Calculated properties

Crystal  Symmetry  Case  Functional  Remark  Result  experiment
RbClF  I4/mmm  -  PBEsol  -  computed minimum vertical band gap 3.035 eV  -
Li2AgAsSe4  I-42m  -  PET-MAD-S 1.6 (machine-learned potential)  -  formation energy -0.6 eV atom⁻¹  -
InAl$_{3}$As$_{2}$Sb$_{2}$  P3m1  substitutional germanium impurity at the arsenic site (Ge$_\text{As}$) (next to 4 Al), 1/8 substitution  GAM  -  energy of substitution 0.9 eV  -
(110) intermetallic Co$_{4}$Pt$_{5}$Ni surface  P4/mmm  d$_{slab}$ = 5.7 Å  r2SCAN  -  near-Fermi-level density of states (DOS, window half-width ≈ 0.2 eV) 0.872 states/eV per atom; spin polarization near the Fermi level -65.94 %; maximum spin magnetic moment on a single atom 2.287 μ_B  -
SrCaNF  R3m  (11-20) surface, 9.0 Å film  r2SCAN  -  surface energy γ 1.1 J/m2  -
intermetallic NbIr  P4/mmm  -  r2SCAN  -  near-Fermi-level density of states (DOS, window half-width ≈ 0.4 eV) 0.787 states/eV per atom  -
(10$\bar{1}$0) intermetallic Y$_{3}$FeAl$_{3}$Sn$_{2}$ surface  P$\bar{6}$2m  d$_{slab}$ = 12.4 Å  mBEEF  -  electron work function 3.4 eV  -
(100) Zn$_{2}$SnSiAs$_{4}$ surface  I$\bar{4}$2m  d$_{slab}$ = 8.5 Å  HSE06  -  avg. NN distance r$_{NN}$ 2.441 Å; vertical distance between the film's topmost and bottommost nuclei 8.559 Å; minimum atomic pair distance r$_{min}$ 2.384 Å  -
Co3Cu  R-3m  -  PBEsol+DMFT  -  largest local d moment surviving at long times in the paramagnet 0.833 μ_B; maximum equal-time d-shell moment 1.628 μ_B; mass enhancement m*/m 2.302  -
intermetallic Ta$_{3}$Pt$_{4}$  I4/mmm  -  r2SCAN+SOC  doubtful: it includes the strain energy of another functional's geometry  formation energy -0.7 eV atom⁻¹  -
intermetallic Hf$_{5}$W$_{4}$  I4/mmm  -  r2SCAN  -  near-Fermi-level density of states (DOS, window half-width ≈ 0.4 eV) 1.062 states/eV per atom  -
gallium aluminum oxide GaAlO$_{2}$  R$\bar{3}$m  -  PBEsol  -  near-Fermi-level density of states (DOS, window half-width ≈ 0.4 eV) 0.037 states/eV per atom  -
silver zinc gallium selenide AgZn$_{2}$GaSe$_{4}$  Pm  substitutional cobalt impurity at the gallium site (Co$_\text{Ga}$), 1/4 substitution  r2SCAN  doubtful: the moment doesn't fit the electron count, so bands are partly filled on this k-mesh  computed max. energy gap near E$_{F}$ 0.348 eV; computed occupied-unoccupied gap 0.000 eV  -
L12 CrPt$_{3}$  -  -  r2SCAN+rVV10  -  near-Fermi-level density of states (DOS, window half-width ≈ 0.4 eV) 1.100 states/eV per atom; spin polarization near the Fermi level 50.04 %; maximum spin magnetic moment on a single atom 3.135 μ_B  ordered moment 2.22 μB (for Cr, 300 K, ordered alloy)
Y2RhPt5  Pbam  neutral Pt-on-Y antisite, 32-atom cell, from the pure elements  HSE06  doubtful: it includes the strain energy of another functional's geometry  E$_{form}$ 4.6 eV  -
(10$\bar{1}$0) ZrNb$_{2}$CN$_{2}$ surface  P$\bar{3}$m1  d$_{slab}$ = 5.5 Å  r2SCAN+SOC  doubtful: it includes the strain energy of another functional's geometry  surface energy γ 2.4 J/m2  -
indium gold tin antimonide In$_{2}$Au$_{6}$SnSb  Pmm2  -  PET-MAD-S 1.6 (machine-learned potential)  -  bulk modulus B$_{0}$ 82 GPa  -
intermetallic WNi$_{7}$  P$\bar{6}$m2  substitutional palladium impurity at the nickel site (Pd$_\text{Ni}$) (site 3 of 3), 1/21 substitution  vdW-DF-cx  doubtful: it includes the strain energy of another functional's geometry  energy of substitution 0.2 eV  -
(11$\bar{2}$0) zeta-V$_{4}$C$_{3}$ surface  -  d$_{slab}$ = 7.2 Å  PBEsol  -  near-Fermi-level density of states (DOS, window half-width ≈ 0.2 eV) 0.724 states/eV per atom  -
(001) intermetallic AgCu$_{4}$ surface  P4/nmm  d$_{slab}$ = 17.1 Å  r2SCAN  doubtful: this method may have relaxed the cell to another structure than the given one  electron work function 4.2 eV  -
intermetallic TaCuZn$_{2}$  -  (110) slab, thickness t ≈ 8 Å  LDA (VWN)  -  computed energy gap 0.0 eV  -
(001) K$_{2}$MoO$_{2}$S$_{2}$ surface  C2/c  d$_{slab}$ = 8.2 Å  HSEsol+SOC  -  computed minimum vertical band gap 3.509 eV  -
AgGaBr$_{2}$I$_{2}$  P1  neutral gallium-on-silver antisite defect (Ga$_\text{Ag}$), pure-element reservoirs, 30-atom supercell  PBEsol  -  E$_{form}$ 0.1 eV  -
Sc$_{3}$Ir$_{3}$Ge$_{2}$Si  P31m  neutral scandium-on-iridium antisite defect (Sc$_\text{Ir}$), 27 atoms/cell  optB88-vdW  -  near-Fermi-level density of states (DOS, window half-width ≈ 0.4 eV) 0.327 states/eV per atom  -